formula; space group; system; theory; remark; result
PdNb2S4Se2; C2/m; -; r2SCAN+D3(BJ); -; formation enthalpy -0.97 eV per atom
Sr2ScNbO6; C2/m; +2.4% shear strain between [001] and [010]; HSE06; -; calculated direct band gap 4.588 eV
RbLi2Bi; Fm-3m; -; HSE06; -; calculated energy gap 1.08 eV
Pd2In; R3m; -; PET-OMAD-S (machine-learned potential); -; lowest Γ-point phonon frequency excluding acoustic modes (imaginary reported as negative) 96.48 cm-1
InGaAl2Sb2As2; Cm; -; WC; -; density of states N(E) averaged over approximately E_F ± 0.4 eV 0.427 states/eV per atom
orthorhombic copper germanium selenide; -; (010)-plane biaxial strain: +1%, cell clamped out of plane; PET-OMat-S (machine-learned potential); without LO-TO splitting; maximum zone-center phonon frequency (no LO-TO splitting) 246 cm-1
Ti2GaN; R-3m; at 20 GPa; HSE06; -; calculated energy gap 0.00 eV
CsCl-type rhodium aluminide; -; +1% [110] uniaxial strain; r2SCAN; without LO-TO splitting; maximum zone-center phonon frequency (no LO-TO splitting) 295 cm-1